With LAK on r2SCAN geometries, we obtain for an O atom (bonded to 2 Ga and 1 Zn; 2.72 Å from the defect) at interstitial H (charge -1; as H on metal; nearest metals Ga at 1.6 Å, Ga at 3.3 Å, Zn at 3.5 Å, Zn at 3.5 Å and Ga at 3.6 Å) in amorphous InGaZnO4 of low density (4.75 g/cm³) (remark: such values missed their lab check; a learned potential made the glass; usually not the lowest form at this charge; includes a lasting rearrangement of the glass) a ¹⁷O quadrupolar coupling constant C_Q of 5.25 MHz.